With PET-MAD-S 1.6 (machine-learned potential), we obtain for HfCaH6 in C2/m (remark: without LO-TO splitting) a highest zone-center phonon of 1383 cm⁻¹.
With BLYP, we obtain for Ti3Hf in P4/mmm (remark: without LO-TO splitting) a highest zone-center phonon of 201 cm⁻¹.